{"compound": "chromium beryllium silicide (Cr2BeSi3)", "space_group": "P3112", "method": "r2SCAN", "modulus of elasticity in shear [GPa]": 147, "elastic modulus (E) [GPa]": 346}
{"compound": "Ti3Po2O10", "space_group": "Pbcn", "method": "r2SCAN", "modulus of elasticity in shear [GPa]": 68, "elastic modulus (E) [GPa]": 177}